Calculated properties

Nb6AlPb in Pm-3 | HSE06 | density of states within about 0.2 eV of the Fermi level: 1.061 states/eV per atom
orthorhombic YGa in Cmcm, no. 63, +2% uniaxial strain along [100] | HSE06 | density of states within about 0.2 eV of the Fermi level: 0.620 states/eV per atom | mean Fermi velocity: 3.300 10⁵ m/s | energy relative to the unstrained cell: 2.682 meV/atom | uniaxial stress, positive in tension: 1.795 GPa
orthorhombic Co3PdNi2 in Amm2, no. 38 | HSE06 | density of states within about 0.2 eV of the Fermi level: 0.344 states/eV per atom | spin polarisation near the Fermi level: -39.74 % | largest spin moment on one atom: 2.246 μB
tetragonal CePtSi in I4_1md, no. 109, at 3 GPa | HSE06 | density of states within about 0.2 eV of the Fermi level: 0.771 states/eV per atom
CdPbAsSb in I212121 | r²SCAN | density of states within about 0.2 eV of the Fermi level: 0.081 states/eV per atom
orthorhombic ZrNb2Pt in Ama2, no. 40 | r²SCAN-L | density of states within about 0.2 eV of the Fermi level: 0.674 states/eV per atom
monoclinic TiWAl6 in C2/m, no. 12 | r²SCAN | density of states within about 0.2 eV of the Fermi level: 0.191 states/eV per atom
tetragonal CdFeRh4Al2 in P4/mmm, no. 123 | r²SCAN+SOC | density of states within about 0.2 eV of the Fermi level: 0.187 states/eV per atom | largest spin moment on one atom: 3.407 μB | largest orbital moment on one atom, in size: 0.050 μB
trigonal BaFeGeO6 in P312, no. 149 | PBEsol | density of states within about 0.2 eV of the Fermi level: 0.434 states/eV per atom | spin polarisation near the Fermi level: 76.91 % | largest spin moment on one atom: 1.726 μB
hexagonal Mn2C in P6_3/mmc, no. 194 | r²SCAN | density of states within about 0.2 eV of the Fermi level: 0.480 states/eV per atom | shear modulus (Hill average): 232.9 GPa | Young's modulus (Hill average): 568.7 GPa | elastic constant C11: 622.0 GPa | elastic constant C12: 179.5 GPa | elastic constant C13: 168.6 GPa
orthorhombic Pb3SeTe2 in Cmmm, no. 65, at 6 GPa | r²SCAN | density of states within about 0.2 eV of the Fermi level: 0.483 states/eV per atom
rhombohedral ordered Ba0.5Sr0.5Zn in R3m, no. 160 | HSEsol | density of states within about 0.2 eV of the Fermi level: 0.732 states/eV per atom | mean Fermi velocity: 3.445 10⁵ m/s
YRu3AlSb in P-6m2 | HSEsol (remark: doubtful) | density of states within about 0.2 eV of the Fermi level: 0.496 states/eV per atom
tetragonal Cr5Ir in P4/mmm, no. 123 | PBEsol | density of states within about 0.2 eV of the Fermi level: 1.016 states/eV per atom | spin polarisation near the Fermi level: 6.79 % | largest spin moment on one atom: 0.413 μB | orbital moment of the most magnetic element: 0.001 μB
NbNi7 in P-6m2 | GAM | density of states within about 0.2 eV of the Fermi level: 1.414 states/eV per atom
hexagonal CdAg3 in P6_3/mmc, no. 194 | MVS | density of states within about 0.2 eV of the Fermi level: 0.241 states/eV per atom
monoclinic Hg2AlBi5 in Cm, no. 8 | r²SCAN | density of states within about 0.2 eV of the Fermi level: 0.362 states/eV per atom
trigonal Ga2Bi2S5 in P-3m1, no. 164 | optB88-vdW | density of states within about 0.2 eV of the Fermi level: 0.160 states/eV per atom
monoclinic PtLi5 in C2/m, no. 12 | PBEsol | density of states within about 0.2 eV of the Fermi level: 0.393 states/eV per atom
Y2AsBi in P4/mmm | r²SCAN | density of states within about 0.2 eV of the Fermi level: 0.081 states/eV per atom | shear modulus (Hill average): 44.88 GPa | Young's modulus (Hill average): 110.4 GPa | elastic constant C11: 125.0 GPa | elastic constant C12: 57.17 GPa | elastic constant C13: 22.15 GPa
bcc La, at 2 GPa | PBEsol | density of states within about 0.2 eV of the Fermi level: 2.688 states/eV per atom | mean Fermi velocity: 3.370 10⁵ m/s | elastic constant C11: -10.14 GPa | elastic constant C12: 56.18 GPa | elastic constant C44: 5.17 GPa [measured: La (bcc, Im-3m) at ambient pressure: C44 = 10 GPa (bcc phase, stabilised by temperature)]
monoclinic Mn3FePd4 in P2/m, no. 10, -1% biaxial strain in the (001) plane | vdW-DF2 | density of states within about 0.2 eV of the Fermi level: 0.721 states/eV per atom | spin polarisation near the Fermi level: -53.94 % | largest spin moment on one atom: 3.710 μB
tetragonal Ti2Ir3CuSi4 in P-4m2, no. 115, on the lattice of Zr2Ir3CuSi4 | optB86b-vdW | density of states within about 0.2 eV of the Fermi level: 0.584 states/eV per atom
hexagonal YRu2Hg3 in P6/mmm, no. 191, on the lattice of YRu2Zn3 | r²SCAN | density of states within about 0.2 eV of the Fermi level: 0.559 states/eV per atom | spin polarisation near the Fermi level: -9.67 % | shear modulus (Hill average): 91.99 GPa | Young's modulus (Hill average): 252.9 GPa | elastic constant C11: 413.1 GPa | elastic constant C12: 296.6 GPa
orthorhombic Zr2MnRh in Cmmm, no. 65 | PBEsol | density of states within about 0.2 eV of the Fermi level: 0.437 states/eV per atom
LiAg4 in Immm | r²SCAN+rVV10 | density of states within about 0.2 eV of the Fermi level: 0.249 states/eV per atom
orthorhombic Sr3C in Cmme, no. 67, at 1.5 GPa | optB88-vdW | density of states within about 0.2 eV of the Fermi level: 1.006 states/eV per atom
cubic TiMo4In in F-43m, no. 216, on the lattice of TiFe4In | HSE06 | density of states within about 0.2 eV of the Fermi level: 0.559 states/eV per atom
rhombohedral FeNi2Au in R-3m, no. 166 | OFR2 | density of states within about 0.2 eV of the Fermi level: 0.957 states/eV per atom | mean Fermi velocity: 3.399 10⁵ m/s | spin polarisation near the Fermi level: -67.51 % | largest spin moment on one atom: 2.909 μB
orthorhombic Sc3SiS2 in Immm, no. 71, +0.5% biaxial strain in the (001) plane | mBEEF | density of states within about 0.2 eV of the Fermi level: 0.292 states/eV per atom
tetragonal Sc5Sb4S in I4/mmm, no. 139 | HLE17 | density of states within about 0.2 eV of the Fermi level: 0.331 states/eV per atom
CsHfI3 in P63/mmc | PBEsol | density of states within about 0.2 eV of the Fermi level: 0.549 states/eV per atom